Compound, Space group, Functional, Formation energy [eV per atom]
MoPt4, "I4/mmm, #139", r²SCAN, -0.2